| Formula | Space group | Case | Theory | Net p spin on the atom (in its PAW sphere) [electrons] |
|---|---|---|---|---|
| alpha-Al2O3 | - | Si–C complex (Si_Al–C_Al), charge -1, spin 1/2, about C1 symmetry, nucleus: O with 3 Al at 1.76 to 1.84 Å, 2.29 Å from the atom with the most spin | HSE06 hybrid DFT | 0.075 |
| beta-Ga2O3 | C2/m | Li on Ga's site next to Sn on Ga's site, charge 0, spin 1/2, on the Ga site with 6 O at a mean 2.00 Å and the Ga site with 6 O at a mean 2.00 Å, about C1 symmetry, nucleus: O with 2 Ga at 1.80 Å and 1 Li at 1.97 Å, 2.91 Å from the atom with the most spin | HSE06 hybrid DFT | 0.030 |